First-principles data

| Formula | Case | Functional | Remark | Energy of adsorption (negative = exothermic) [eV] | ΔE_ads relative to the clean surface (positive = weaker adsorption) [eV] |
|---|---|---|---|---|---|
| Br-precovered Mo(321) (6.3 Br per nm²) with adsorbed NH3 | in-plane cell area 1.11 nm² | r2SCAN+rVV10//rev-vdW-DF2 | the same calculation in rev-vdW-DF2 missed its lab check on clean surfaces; the layer rearranges into a higher form than its reference, and a lower one may exist | -1.20 | 0.09 |